First-principles data

We ran DD-PBE0 on HSE06 geometries on Al on Si's site next to a vacancy of Si in diamond cubic Si (space group Fd-3m) (charge -2, spin 1/2, about C2h symmetry, nucleus: Si with 4 Si at 2.35 to 2.36 Å, 3.98 Å from the atom with the most spin, mean of 4 alike) (remark: the isotropic part lacks core polarization) and found that its isotropic ²⁹Si hyperfine coupling a is -6.33 MHz and its axial ²⁹Si hyperfine coupling b (A∥ = a + 2b) is -2.35 MHz.

When the Ge-vacancy pair (GeSi–VC) in 4H-SiC (space group P6_3mc) (4H polytype, charge +1, spin 1/2, on the hexagonal site of Si and the quasi-cubic site of C, about Cs symmetry, nucleus: Si with 4 C at 1.87 to 1.88 Å, 3.07 Å from the atom with the most spin) is calculated with r²SCAN on HSE06 geometries (remark: the isotropic part lacks core polarization), the isotropic ²⁹Si hyperfine coupling a is -15.3 MHz and the axial ²⁹Si hyperfine coupling b (A∥ = a + 2b) is -1.37 MHz.

When a Ta substitutional on Si (TaSi) in β-Si3N4 (space group P6_3/m) (charge 0, spin 1/2, about Cs symmetry, nucleus: Si with 4 N at 1.70 to 1.73 Å, 3.2 Å from the atom with the most spin) is calculated with r²SCAN on HSE06 geometries (remark: the isotropic part lacks core polarization), the isotropic ²⁹Si hyperfine coupling a is -29.5 MHz and the axial ²⁹Si hyperfine coupling b (A∥ = a + 2b) is -1.93 MHz.